Formula	Symmetry	Method	States at Fermi level with spin-orbit coupling [per eV per atom]	Cohesive energy with spin-orbit coupling [eV/atom]
Ti6Ni5Ir	C2/m	r²SCAN	0.67	5.23